Computed values

According to r²SCAN+D3(BJ), a Ge substitutional on P (GeP) in PAsO4 [No. 62] (substituted fraction x = 1/8) has a lattice constant a of 8.393 Å, a unit-cell edge length b of 5.091 Å, a c of 7.163 Å, a ⟨d_NN⟩ (dopant site, 4-fold coordination) of 1.746 Å and a ΔV_atom/V_atom of 1.988 %. At the HSE06 level, a nanosheet of ZnBi2Te4 [No. 166] (thickness 1 layer) shows an ionization potential (IP) of 5.27 eV. At the PBEsol level, ScAlO3 (scandium aluminate) [No. 155] shows a formation energy of -3.32 eV atom⁻¹. According to PBEsol, a nanosheet of Bi4Sb2Te7S2 has a conduction band minimum below the vacuum level of 4.60 eV. At the SevenNet-l3i5 (machine-learned potential) level, Ba2AlAs [Amm2] shows a frequency of the lowest Γ-point optical mode (negative values denote imaginary frequencies) of 58.41 1/cm. At the PBE+D3(BJ) level, Janus PtSSe [No. 156] shows a volume per atom of 18.4 Å^3/atom. At the LDA level, a rutile tin dioxide(110) slab [No. 136] (slab thickness = 10.1 Å) (remark: doubtful: it includes the strain energy of another functional's geometry) shows a surface energy γ of 1.48 J m⁻². At the MS2 level, Al5GaAs6 [No. 157] shows a mixing energy relative to GaAs and AlAs in the P63mc structure of 0.701 meV/atom.